Computed values

[HSE06 ΔSCF on r²SCAN+rVV10 geometries] bare β-Si3N4(10-10), surface N atom (bonded to 3 Si; 2.0 Å below the adsorbate-free surface's top heavy atom; one of 2 alike) beside reacted AlMe3 (split into CH3Al (on N) and 2 × CH3 (on Si)), coverage 0.76 per nm² (remark: its lab check passed, but had no case like this; other products may be lower): N 1s core-level binding energy (CLBE, from the surface's pre-adsorption vacuum level, aligned to one measured peak) = 403.46 eV, N 1s relative binding energy (substrate line set to zero) = -0.13 eV
[r²SCAN+rVV10] Wulff shape of rock salt (Fm-3m) GaN, with water at a chemical potential of -1.5 eV from a free molecule's energy at 0 K, built from the faces (100), (110) (remark: not checked against measurements): (100) facet area fraction = 0.0 %, (110) facet area fraction = 100 %